Calculated properties

At the a dielectric-dependent hybrid with spin–orbit coupling level, the β-AlIn<sub>x</sub>Ga<sub>1−x</sub>O<sub>3</sub> (x = 0.5)/β-Al<sub>1.25</sub>In<sub>0.5</sub>Ga<sub>0.25</sub>O<sub>3</sub> heterojunction, (010) orientation, at the in-plane lattice constant of β-Al<sub>1.25</sub>In<sub>0.5</sub>Ga<sub>0.25</sub>O<sub>3</sub> (remark: this method failed a lab check: barrier for holes) shows a hole barrier from the first layer into the second of 0.0820 eV.

According to r²SCAN+rVV10, Pmc2<sub>1</sub> InGaN<sub>2</sub>(100) [wurtzite (11-20)] deposited on Pm-3m KTaO<sub>3</sub>(100) has a work of separation of 0.846 J/m², a shortest distance across of 1.98 Å and an interface dipole of 3.17 eV.

At the r²SCAN+rVV10 with HSE06 band edges level, Pnma YF<sub>3</sub>(010)/F-43m BN(110) shows a valence offset (film less substrate) of -3.93 eV and a conduction offset (film less substrate) of 0.591 eV.

According to DFT (r2SCAN), a Rb<sub>2</sub>SiAs<sub>2</sub>(010) slab [Ibam, no. 72] has an ionization energy of 2.30 eV.